Ga2SiO5 in Pnma, at 3 GPa / r2SCAN / mean electron mass: 0.36 electron masses